| crystal | space group | functional | Reuss-averaged bulk modulus at 300 K (PBEsol) [GPa] |
|---|---|---|---|
| SrAg4Cd2 | I4/mmm | PBEsol, Reuss's bound at 300 K | 66 |
| TaW3N | P4/nmm | PBEsol, Reuss's bound at 300 K | 326 |
| Hf3NSi | Cmcm | PBEsol, Reuss's bound at 300 K | 181 |
| Bi5Ce3Ti | P63/mcm | PBEsol, Reuss's bound at 300 K | 59.9 |
| Au5Ba | P6/mmm | PBEsol, Reuss's bound at 300 K | 92 |
| HgTb2Tl3 | Cmmm | PBEsol, Reuss's bound at 300 K | 56.1 |
| Ru4Sb12Sr | Im-3 | PBEsol, Reuss's bound at 300 K | 98.6 |
| CLu2Sb | P63/mmc | PBEsol, Reuss's bound at 300 K | 94.4 |
| BEr2Pd6 | Fm-3m | PBEsol, Reuss's bound at 300 K | 154.1 |
| TmTl7 | Fm-3m | PBEsol, Reuss's bound at 300 K | 42 |
| YZn2 | Imma | PBEsol, Reuss's bound at 300 K | 70.5 |
| Ga2Mg5Tl | I4/mcm | PBEsol, Reuss's bound at 300 K | 39.6 |
| Nd2ThN3 | Immm | PBEsol, Reuss's bound at 300 K | 157.4 |
| CdPbTlY | Pmmm | PBEsol, Reuss's bound at 300 K | 54.2 |
| ScSnZr2 | Cmcm | PBEsol, Reuss's bound at 300 K | 92.7 |
| Ag3Yb | Pmmn | PBEsol, Reuss's bound at 300 K | 67.8 |